Within DFT (r2SCAN), B on C's site at the 30° Shockley partial in C (Fd-3m) (Burgers vector 1/6⟨112⟩, line along ⟨110⟩, glide plane (111), core structure: glide set, with its core atoms paired along the line, one defect per 10.1 Å of line) (remark: this method missed its lab check in Si) is found to have a binding energy to the dislocation (positive = attractive) at a Fermi level 0.07 eV above the VBM of 0.80 eV and a binding energy to the dislocation (positive = attractive) at a Fermi level 4.16 eV above the VBM of 0.54 eV.
O on As's site at the As core of the 30° Shockley partial in GaAs (F-43m) (Burgers vector 1/6⟨112⟩, line along ⟨110⟩, glide plane (111), core structure: glide set, with its core atoms paired along the line, one defect per 16.0 Å of line) was studied in DFT (r2SCAN) (remark: this method missed its lab check in Si; includes the potential of a charged line, which depends on the cell), where its defect–dislocation binding energy at midgap E<sub>F</sub>, q = -1 at the core and q = +1 in the bulk, positive for attraction equals 1.77 eV and its E<sub>b</sub> to the dislocation (q = -1, E<sub>b</sub> > 0 attractive) equals 2.24 eV.
N on Si's site at the Lomer edge dislocation in Si (Fd-3m) (Burgers vector 1/2⟨110⟩, line along ⟨110⟩, glide plane (001), core structure: 5/7 ring, one defect per 15.4 Å of line) was studied in dielectric-dependent r2SCAN hybrid on r2SCAN geometries (remark: the same calculation in r2SCAN missed its lab check; the crystal between the cell's cores is strongly sheared), where its defect–dislocation binding energy at midgap E<sub>F</sub>, q = +1 at the core and q = 0 in the bulk, positive for attraction equals 2.29 eV.
Ga on Al's site at the threading mixed (a+c) dislocation in AlN (P6<sub>3</sub>mc) (Burgers vector b = 1/3⟨11-23⟩, ξ ∥ [0001], glide plane (1-100), most stable core structure found, defect spacing of 10.0 Å along the dislocation line) was studied in DFT (r2SCAN) (remark: this method missed its lab check in Si; may not be converged with the cell's size), where its E<sub>b</sub> to the dislocation (q = 0, E<sub>b</sub> > 0 attractive) equals 0.30 eV.
Within HSE06 on r2SCAN geometries, interstitial N at the 30° Shockley partial in Ge (Fd-3m) (Burgers vector 1/6⟨112⟩, line along ⟨110⟩, glide plane (111), core structure: glide set, with its core atoms paired along the line, one defect per 16.1 Å of line) (remark: the same calculation in r2SCAN missed its lab check in Si; an electronic state is unsure) is found to have a binding energy to the dislocation (positive = attractive) at a Fermi level 0.11 eV above the VBM of 1.29 eV and a binding energy to the dislocation (positive = attractive) at a Fermi level 0.61 eV above the VBM of 1.65 eV.
Within dielectric-dependent r2SCAN hybrid on r2SCAN geometries, the C vacancy at the Si core of the Lomer edge dislocation in SiC (F-43m) (Burgers vector 1/2⟨110⟩, line along ⟨110⟩, glide plane (001), core structure: 5/7 ring, one defect per 12.3 Å of line) (remark: the same calculation in r2SCAN missed its lab check in Si; the crystal between the cell's cores is strongly sheared) is found to have an E<sub>b</sub> to the dislocation (q = +2, E<sub>b</sub> > 0 attractive) of 1.66 eV.
Rh on Mo's site at the 1/2⟨111⟩ edge dislocation in Mo (Im-3m) (dislocation with b = 1/2⟨111⟩ lying along ⟨112⟩ in the (110) slip plane, defect–image distance 7.7 Å along the line) was studied in RPBE on PBEsol geometries (remark: the same calculation in r2SCAN missed its lab check in other metals), where its dislocation binding energy E<sub>b</sub> (E<sub>b</sub> > 0 means attraction) equals 1.03 eV.
Within r2SCAN on PBEsol geometries, Mn on Au's site at the 1/2⟨110⟩ 60° dislocation in Au (Fm-3m) (dislocation with b = 1/2⟨110⟩ lying along ⟨110⟩ in the (111) slip plane, defect–image distance 8.7 Å along the line) (remark: this method missed its lab check in other metals; only the best place tried, as it's hardly bound or is repelled) is found to have a dislocation binding energy E<sub>b</sub> (E<sub>b</sub> > 0 means attraction) of 0.00 eV.
Ir on W's site at the 1/2⟨111⟩ screw dislocation in W (Im-3m) (b = 1/2⟨111⟩, ξ ∥ ⟨111⟩, defect repeated periodically every 8.2 Å along the line) was studied in r2SCAN on PBEsol geometries (remark: this method missed its lab check), where its dislocation binding energy E<sub>b</sub> (E<sub>b</sub> > 0 means attraction) equals 1.08 eV.
Zn on Pt's site at the 1/2⟨110⟩ 60° dislocation in Pt (Fm-3m) (dislocation with b = 1/2⟨110⟩ lying along ⟨110⟩ in the (111) slip plane, defect–image distance 8.3 Å along the line) was studied in r2SCAN on PBEsol geometries (remark: this method missed its lab check in other metals; only the best place tried, as it's hardly bound or is repelled), where its dislocation binding energy E<sub>b</sub> (E<sub>b</sub> > 0 means attraction) equals -0.02 eV.
Within DFT (r2SCAN), O on Te's site at the perfect screw dislocation in CdTe (F-43m) (Burgers vector 1/2⟨110⟩, line along ⟨110⟩, core structure: shuffle set, in the middle of a six-membered ring, one defect per 18.5 Å of line) (remark: this method missed its lab check in Si) is found to have an E<sub>b</sub> to the dislocation (q = 0, E<sub>b</sub> > 0 attractive) of 0.56 eV.
Within DFT (r2SCAN), Si on In's site at the In core of the 90° Shockley partial in InP (F-43m) (Burgers vector 1/6⟨112⟩, line along ⟨110⟩, glide plane (111), core structure: glide set, with the double-period reconstruction, one defect per 16.7 Å of line) (remark: this method missed its lab check in Si; includes the potential of a charged line, which depends on the cell) is found to have an E<sub>b</sub> to the dislocation (q = +1, E<sub>b</sub> > 0 attractive) of 0.67 eV.
Within DFT (PBEsol), Ta on Cu's site at the 1/2⟨110⟩ 60° dislocation in Cu (Fm-3m) (Burgers vector 1/2⟨110⟩, line along ⟨110⟩, glide plane (111), one defect per 7.6 Å of line) (remark: the same calculation in r2SCAN missed its lab check) is found to have a dislocation binding energy E<sub>b</sub> (E<sub>b</sub> > 0 means attraction) of 0.29 eV.
Si on Al's site at the 1/2⟨110⟩ edge dislocation in Al (Fm-3m) (dislocation with b = 1/2⟨110⟩ lying along ⟨112⟩ in the (111) slip plane, defect–image distance 9.8 Å along the line) was studied in DFT (PBEsol) (remark: the same calculation in r2SCAN missed its lab check), where its dislocation binding energy E<sub>b</sub> (E<sub>b</sub> > 0 means attraction) equals 0.16 eV.
Within HSE06 on r2SCAN geometries, interstitial O at the P core of the Lomer edge dislocation in GaP (F-43m) (Burgers vector 1/2⟨110⟩, line along ⟨110⟩, glide plane (001), core structure: 5/7 ring, one defect per 15.4 Å of line) (remark: the same calculation in r2SCAN missed its lab check in Si; the crystal between the cell's cores is strongly sheared) is found to have an E<sub>b</sub> to the dislocation (q = 0, E<sub>b</sub> > 0 attractive) of 1.37 eV and an E<sub>b</sub> to the dislocation (q = -2, E<sub>b</sub> > 0 attractive) of 2.94 eV.
Interstitial C at the 1/2⟨111⟩ screw dislocation in Ta (Im-3m) (b = 1/2⟨111⟩, ξ ∥ ⟨111⟩, defect repeated periodically every 8.5 Å along the line) was studied in RPBE on PBEsol geometries (remark: the same calculation in r2SCAN missed its lab check), where its dislocation binding energy E<sub>b</sub> (E<sub>b</sub> > 0 means attraction) equals 0.42 eV.